{"formula": "tetragonal Fe2CoGe", "sg": "No. 123", "case": "with the lattice vectors of Fe2SiGe", "xc": "HSE06", "theoretical electronic band gap [eV]": 0.00}
{"formula": "tetragonal CdSnZn2Te4", "sg": "No. 82", "xc": "r2SCAN", "theoretical electronic band gap [eV]": 0.58}
{"formula": "trigonal NbMoS3Se", "sg": "No. 156", "case": "uniaxial [11-20] strain of +1.5%, laterally clamped", "xc": "HSEsol", "theoretical electronic band gap [eV]": 0.00}
{"formula": "monoclinic Sn2SiN4", "sg": "No. 11", "xc": "DD-RSH-CAM", "theoretical electronic band gap [eV]": 3.01}
{"formula": "rhombohedral titanium nitride bromide (TiNBr)", "sg": "No. 166", "case": "uniaxially strained by -3% along [11-20]", "xc": "HSE06+D3(BJ)", "theoretical electronic band gap [eV]": 1.33}
{"formula": "rhombohedral Pb4SnSTe4", "sg": "No. 166", "xc": "HSE06", "theoretical electronic band gap [eV]": 0.64}
{"formula": "tetragonal SrMgAgSn2", "sg": "No. 119", "xc": "MS0", "theoretical electronic band gap [eV]": 0.00}
{"formula": "Zr6Zn4InSn", "sg": "I4/mmm", "xc": "optB86b-vdW", "theoretical electronic band gap [eV]": 0.00}